First-principles data

HSE06 ΔSCF on r2SCAN+rVV10 geometries gives a C atom (in C4H12NOSi; bonded to 3 H and N; one of 2 alike) of the adsorbed product of the step O-SiMe2(NMe2)* + N2O → O-SiMe(NMe2)(OMe)* + N2 (earlier: SiMe2(NMe2)2 binds at O-H and loses NMe2 as HNMe2) on α-cristobalite SiO2(101) surface with 4.9 single silanol groups per nm² (areal coverage of 0.61 per square nanometer) (remark: its lab check passed, but had no case like this; the product may have lower forms) a BE(C 1s) relative to E_vac of the surface prior to adsorption (single-line experimental calibration) of 291.38 eV.